DFT results

Crystal	Case	Theory	Remark	Lower bound on log10 of the ratio of uptake rates, Cu(111) to SiOCH, at 150 °C	Lower bound on log10 of the ratio of uptake rates, Cu(111) to SiOCH, at 250 °C	Lower bound on log10 of the ratio of uptake rates, Cu(111) to SiOCH, at 350 °C	Upper limit of log10(R_Cu(111)/R_SiOCH) for uptake at 150 °C	Upper limit of log10(R_Cu(111)/R_SiOCH) for uptake at 250 °C	Upper limit of log10(R_Cu(111)/R_SiOCH) for uptake at 350 °C
bare Cu(111) against SiOCH (modelled by methylated amorphous SiO2 with 2.8 Si-CH3 and 1.4 OH per nm²)	initial uptake of HfCl4 after the inhibitor (dimethylamino)trimethylsilane (100 Pa; a full layer wherever it stays), precursor at 10 Pa	transition-state theory on rev-vdW-DF2//r2SCAN+rVV10 (no better than guessing on published processes)	this method missed its lab check on sticking probabilities; first steps on ideal surfaces, not a film's selectivity; one patch of a glass that a learned potential made; the limits are for a further step that takes 1 s or no time; the slab may have a lower form; this approach missed its lab check on selectivity	-1.6	-3.6	-5.0	7.2	6.5	6.0